Simulation summary

crystal; system; functional; bond length from Ru to the ligand's sulfuryl O [Å]; distance from Ru to the nearest coordinated water oxygen [Å]; longest Ru–water bond distance [Å]
[Ru(SO4)(H2O)5]⁺ dissolved in water; "octahedral, doublet, ligand bound by 1 sulfuryl O; ligand, in any protonation state: sulfate"; B3LYP-D4/C-PCM with no outer waters; 1.984; 2.046; 2.094